compound & space group & system & method & remark & result \\
\hline
Hf4Ti3N7 & R-3m & +1.5% uniaxial strain along [0001] & MACE-MPA-0 (machine-learned potential) & - & total energy per atom referenced to zero strain 2.406 meV per atom; uniaxial normal stress (compression negative) 4.764 GPa \\
GaAlAs2 & P3m1 & +2% biaxial strain in the (0001) plane & SevenNet-0+D3(BJ) (machine-learned potential) & - & total energy per atom referenced to zero strain 7.388 meV per atom; average in-plane stress (tensile positive) 2.521 GPa \\
monoclinic Fe$_{2}$Co$_{2}$Pd$_{3}$Ni & P2/m, No. 10 & +0.8% biaxial strain in the (001) plane & EAM (force field) & - & total energy per atom referenced to zero strain 1.499 meV per atom; average in-plane stress (tensile positive) 2.311 GPa \\
tetragonal Ag$_{2}$HgI$_{4}$ & I$\bar{4}$, No. 82 & +2.4% biaxial strain in the (001) plane & PET-OMat-S (machine-learned potential) & - & total energy per atom referenced to zero strain 1.951 meV per atom; average in-plane stress (tensile positive) 0.307 GPa \\
rhombohedral HfWCSi & R3m, No. 160 & -1.6% biaxial strain in the (0001) plane & PET-MAD-S 1.6 (machine-learned potential) & - & total energy per atom referenced to zero strain 6.564 meV per atom; average in-plane stress (tensile positive) -4.622 GPa \\
tetragonal AgCuIn$_{4}$ & I422, No. 97 & +3% uniaxial strain along [001], other dimensions held & vdW-DF-C09 & doubtful & total energy per atom referenced to zero strain 4.796 meV per atom \\
monoclinic YScAl$_{4}$N$_{6}$ & Cm, No. 8 & -1.5% biaxial strain in the (001) plane & PET-MAD-S 1.6 (machine-learned potential) & - & total energy per atom referenced to zero strain 4.750 meV per atom; average in-plane stress (tensile positive) -5.405 GPa \\
orthorhombic CoPdGe$_{2}$ & Pmn2$_{1}$, No. 31 & +3% uniaxial strain along [100] & PET-MAD-S 1.6 (machine-learned potential) & - & total energy per atom referenced to zero strain 4.258 meV per atom; uniaxial normal stress (compression negative) 2.865 GPa \\
Ge3SiO8 & C2 & +1.6% biaxial strain in the (010) plane, other dimensions held & PET-MAD-S 1.6+D3(BJ) (machine-learned potential) & - & total energy per atom referenced to zero strain 1.105 meV per atom; average in-plane stress (tensile positive) 0.779 GPa \\
rhombohedral CdZnS$_{2}$ & R3m, No. 160 & +3.38% shear strain between [11-20] and [1-100] & PET-OMat-S (machine-learned potential) & - & total energy per atom referenced to zero strain 2.196 meV per atom; shear component of the stress tensor 0.893 GPa \\
HfTiS$_{2}$Se$_{2}$ & - & two-dimensional structure, +0.8% uniaxial strain along a shortest lattice vector & PET-OMat-S (machine-learned potential) & - & total energy per atom referenced to zero strain 0.456 meV per atom; uniaxial stress as force per unit width (positive for tension) 0.504 N/m \\
monoclinic WMo$_{2}$ & C2/m, No. 12 & +5.4% shear strain between [010] and [001] & PET-MAD-S 1.6 (machine-learned potential) & - & total energy per atom referenced to zero strain 15.26 meV per atom; shear component of the stress tensor 5.728 GPa \\
α-CsSnI$_{3}$ & Pm$\bar{3}$m, No. 221 & +0.8% uniaxial strain along [001] & r²SCAN+SOC & - & total energy per atom referenced to zero strain 0.380 meV per atom; uniaxial normal stress (compression negative) 0.307 GPa \\
hexagonal LiPt$_{2}$Sn & P6$_{3}$/mmc, No. 194 & +1.5% biaxial strain in the (0001) plane, other dimensions held & MACE-MPA-0 (machine-learned potential) & - & total energy per atom referenced to zero strain 6.735 meV per atom; average in-plane stress (tensile positive) 3.811 GPa \\
Cd2HgF6 & Immm & -1% biaxial strain in the (100) plane & LDA & - & total energy per atom referenced to zero strain 1.145 meV per atom; average in-plane stress (tensile positive) -1.381 GPa \\
orthorhombic Pb$_{2}$SnSeTe$_{2}$ & Imm2, No. 44 & +1.6% biaxial strain in the (010) plane, other dimensions held & CHGNet 0.3.0 (machine-learned potential) & - & total energy per atom referenced to zero strain 3.139 meV per atom; average in-plane stress (tensile positive) 0.933 GPa \\
monoclinic In$_{2}$GaAl$_{3}$N$_{6}$ & Cm, No. 8 & +1.5% biaxial strain in the (001) plane & PET-OMat-S (machine-learned potential) & - & total energy per atom referenced to zero strain 5.084 meV per atom; average in-plane stress (tensile positive) 4.276 GPa \\
tetragonal Cs$_{2}$PbSnI$_{6}$ & P4/m, No. 83 & -1.2% biaxial strain in the (001) plane & PBEsol & - & total energy per atom referenced to zero strain 1.508 meV per atom; average in-plane stress (tensile positive) -0.425 GPa \\
dolomite-type MgCdC2O6 & R-3 & +1.8% shear strain between [1-100] and [0001] & PBE & - & total energy per atom referenced to zero strain 0.400 meV per atom; shear component of the stress tensor 0.665 GPa \\
monoclinic HfS$_{3}$ & P2$_{1}$/m, No. 11 & +4.5% biaxial strain in the (001) plane, other dimensions held & PBE+D3(BJ) & - & total energy per atom referenced to zero strain 35.92 meV per atom; average in-plane stress (tensile positive) 5.979 GPa \\
cubic EuTiO$_{3}$ & Pm$\bar{3}$m, No. 221 & +0.5% biaxial strain in the (001) plane & SevenNet-l3i5 (machine-learned potential) & - & total energy per atom referenced to zero strain 0.642 meV per atom; average in-plane stress (tensile positive) 1.672 GPa \\
InGaPSb & R3m & +0.75% biaxial strain in the (0001) plane & MACE-MPA-0 (machine-learned potential) & - & total energy per atom referenced to zero strain 1.128 meV per atom; average in-plane stress (tensile positive) 0.852 GPa \\
Si-XII & - & +1% uniaxial strain along [0001], other dimensions held & Stillinger-Weber (force field) & - & total energy per atom referenced to zero strain 0.728 meV per atom; uniaxial normal stress (compression negative) 1.232 GPa \\
monoclinic ScGaAl$_{2}$N$_{4}$ & Cm, No. 8 & +2.4% biaxial strain in the (010) plane, other dimensions held & PBEsol & - & total energy per atom referenced to zero strain 16.45 meV per atom; average in-plane stress (tensile positive) 8.958 GPa \\
monoclinic CaMgCl$_{4}$ & C2/m, No. 12 & -1% uniaxial strain along [010] & PET-OMAD-S+D3(BJ) (machine-learned potential) & - & total energy per atom referenced to zero strain 0.367 meV per atom; uniaxial normal stress (compression negative) -0.511 GPa \\
SnSi2Ge3 & P3m1 & -2.4% biaxial strain in the (11-20) plane & PET-OMat-S (machine-learned potential) & - & total energy per atom referenced to zero strain 11.73 meV per atom; average in-plane stress (tensile positive) -3.224 GPa \\
trigonal MgGeN$_{2}$ & P3m1, No. 156 & -0.8% biaxial strain in the (0001) plane & PET-MAD-S 1.6 (machine-learned potential) & - & total energy per atom referenced to zero strain 1.624 meV per atom; average in-plane stress (tensile positive) -2.760 GPa \\
monoclinic YScIn$_{2}$N$_{4}$ & Pm, No. 6 & +3% biaxial strain in the (001) plane, other dimensions held & PET-OMAD-S (machine-learned potential) & - & total energy per atom referenced to zero strain 28.42 meV per atom; average in-plane stress (tensile positive) 11.33 GPa \\
orthorhombic TiNbO$_{4}$ & Cmmm, No. 65 & -3% biaxial strain in the (100) plane & PET-OMAD-S (machine-learned potential) & - & total energy per atom referenced to zero strain 37.72 meV per atom; average in-plane stress (tensile positive) -19.71 GPa \\
Sb4SeTe5 & P1 & +0.5% biaxial strain in the (010) plane & LDA & - & total energy per atom referenced to zero strain 0.295 meV per atom; average in-plane stress (tensile positive) 0.310 GPa \\
monoclinic PtCu$_{5}$ & C2/m, No. 12 & +0.5% uniaxial strain along [001] & PET-OMAD-S (machine-learned potential) & - & total energy per atom referenced to zero strain 0.109 meV per atom; uniaxial normal stress (compression negative) 0.586 GPa \\
CsCl-type NdCd & - & +2% biaxial strain in the (110) plane & SevenNet-l3i5 (machine-learned potential) & - & total energy per atom referenced to zero strain 5.574 meV per atom; average in-plane stress (tensile positive) 1.492 GPa \\